Simulation summary

With r2SCAN+rVV10, we obtain for Al in an interstitial position in BiSbTe$_{3}$ (P2/m, No. 10) (chemically ordered alloy) a Bader charge of the Al atom (defect charge +3) of 2.03 e and a Bader charge of the Al atom (defect charge +1) of 1.90 e.

With DFT (r2SCAN), we obtain for Al at the Ta position in Aurivillius-phase SrBi$_{2}$Ta$_{2}$O$_{9}$ (Cmc2$_{1}$, No. 36) a Bader charge of the Al atom (defect charge 0) of 2.60 e and a Bader charge of the Al atom (defect charge -2) of 2.61 e.

Calculations on a top Al atom (originally bonded to 6 F) carrying 3 OH (the surface has 3 F fewer) on α-AlF3(01-12) at its sixfold site (1.92 nm² cell) with r2SCAN+rVV10 (remark: a state may be metastable) yield a Bader charge of the Al atom of 2.62 e, a total Bader charge of the ligands of -2.55 e, an outward displacement of the Al atom of -0.22 Å, a length of the Al atom's shortest bond to the surface of 1.78 Å and a number of the Al atom's remaining bonds to the surface of 2.

Calculations on Al substituting for Ti in a stack of amorphous ZrO$_{2}$ sandwiched between TiN(001) electrodes, with 5.2 nm⁻² of excess O (electrode plane in contact with the oxide, interface 1, first shell of 5 N + 1 O, defect coverage 8.6×10¹³ cm⁻²) with LAK (remark: one site in one model) yield a Bader charge of the Al atom of 2.55 e.